Calculated properties

We ran LDA on CoGaGe [P4/nmm] (remark: doubtful) and found that its lowest optical phonon at the zone centre (negative if imaginary) is 111.8 cm⁻¹.
When the (010) surface of MoPd5 [Cmmm] (17.4 Å film) is calculated with r2SCAN, the surface energy is 1.52 J/m².
When a neutral Si interstitial in Sn2Si4C5Ge [P2] (24-atom cell) is calculated with HSE06, the largest shift of a host atom is 1.234 Å.
We ran mBEEF on As substituting for Si in ZrPdSi [Pnma] (1 in 8) (remark: doubtful: it includes the strain energy of another functional's geometry) and found that its substitution energy is -0.20 eV.
We ran AM05+U+SOC on the calcium palladium titanium oxide CaPd3Ti4O12 [Im-3, cubic] and found that its computed widest gap near the Fermi level is 0.739 eV and its computed gap between filled and empty levels is 0.739 eV.
We ran r2SCAN on La4Lu2IrTe2 [Amm2] (remark: doubtful: the cell and its end members may not have kept one structure) and found that its energy of mixing from La6IrTe2 and Lu6IrTe2 in the P-62m structure is 142.4 meV/atom.
We ran HSE06 on the (001) surface of IrIn3 [Cmcm] (8.7 Å film) and found that its work function is 3.86 eV.
When the niobium tungsten sulfide NbWS4 [P1, triclinic] is calculated with optB88-vdW, the density of states within about 0.4 eV of the Fermi level is 0.473 states/eV per atom.
We ran vdW-DF-C09 on a neutral In-on-Te antisite in Ag1 Cu1 In2 Se2 Te2 [C2, monoclinic] (32-atom cell, chemical potentials of the pure elements) (remark: doubtful: it includes the strain energy of another functional's geometry) and found that its formation energy is 1.25 eV.
When the gallium aluminum telluride Ga2AlTe4 [I-42m, tetragonal] is calculated with AM05, the formation energy is -0.27 eV per atom.
When the (11-20) surface plane of aluminum bismuth sulfide AlBiS2 [R-3m, rhombohedral] (7.0 Å thick layer) is calculated with rev-vdW-DF2, the electron affinity is 4.43 eV.
When Fe2Ru3Co4Ni intermetallic [Pm, monoclinic] is calculated with BLYP (remark: doubtful: it includes the strain energy of another functional's geometry), the energy of mixing from Fe5Co4Ni and Ru5Co4Ni in the P4/m structure is 69.73 meV/atom.
We ran LDA on a neutral Sn self-interstitial in lead cadmium tin selenide PbCdSn2Se4 [Pm, monoclinic] (32-atom cell, chemical potentials of the pure elements) (remark: doubtful: it includes the strain energy of another functional's geometry) and found that its formation energy is 0.92 eV.
When the niobium telluride Nb2Te3 [C2/m, monoclinic] is calculated with r2SCAN (remark: doubtful: it includes the strain energy of another functional's geometry), the formation energy is -0.50 eV per atom.
We ran HISS on the (10-10) surface plane of hafnium vanadium arsenide Hf6VAs2 [P-62m, hexagonal] (12.7 Å thick layer) and found that its work function is 3.63 eV.
When the zirconium iron nickel arsenide Zr4FeNiAs2 [Pm, monoclinic] is calculated with r2SCAN, the lattice constant a is 5.351 Å, the lattice constant b is 3.709 Å, the lattice constant c is 7.570 Å, the density is 7.382 g/cm³, the mean distance to the nearest neighbour is 2.542 Å and the mean distance from Zr to its 7 nearest neighbours is 2.800 Å.
We ran r2SCAN on N substituting for O (site 2 of 8) in HfTi2VO8 [Cm] (1 in 32) and found that its net spin moment of the cell is 3 μB and its largest spin moment on one atom is 0.776 μB.
When Al2 Cu2 S2 Se1 Te1 [Pm, monoclinic] is calculated with r2SCAN, the hole mass (harmonic mean over directions) is 0.428 m_e and the energy of mixing from CuAlSTe and CuAlSSe in the Ama2 structure is 3.766 meV/atom.
We ran HSEsol on a neutral Co-on-Si antisite (3-fold site) in Co2Hf3Si4 [C2/m] (27-atom cell) and found that its density of states within about 0.4 eV of the Fermi level is 0.371 states/eV per atom.
We ran HSE06 on Mn substituting for Ge in spinel Ni2GeO4 (1 of 8 replaced) (remark: doubtful) and found that its computed widest gap near the Fermi level is 2.223 eV, its computed gap between filled and empty levels is 1.524 eV, its net spin moment of the cell is 29 μB and its largest spin moment on one atom is 2.932 μB.
When a free-standing 2D crystal of Cl1 I1 Zr1 [C2/m, monoclinic] (1 monolayer) is calculated with HSE06+D3, the computed band gap is 1.29 eV.
When Ru substituting for Ir in calcium iridium nickel oxide Ca2IrNiO6 [C2/m, monoclinic] (1 of 4 replaced) is calculated with r2SCANh (remark: doubtful: the moment doesn't fit the electron count, so bands are partly filled on this k-mesh), the computed gap between filled and empty levels is 0.000 eV, the net spin moment of the cell is 14 μB and the largest spin moment on one atom is 1.805 μB.
We ran r2SCAN on ordered Si0.5Ge0.25Sn0.25 [Ama2, orthorhombic] and found that its elastic Debye temperature is 361.4 K.
We ran r2SCAN on Bi substituting for Ca in Ca2Nb2O7 [C2/m] (1 in 6) and found that its net spin moment of the cell is 1 μB.